An O atom (bonded to 3 In and 1 Zn; 2.62 Å from the defect) at interstitial H (charge -1; as H on metal; nearest metals Zn at 1.7 Å, In at 2.1 Å, Zn at 2.9 Å, Ga at 3.0 Å and In at 3.2 Å) in amorphous InGaZnO4 was studied in LAK on r²SCAN geometries (remark: such values missed their lab check; a learned potential made the glass; usually not the lowest form at this charge; includes a lasting rearrangement of the glass), where its C_Q (e²qQ/h) of ¹⁷O equals 2.17 MHz.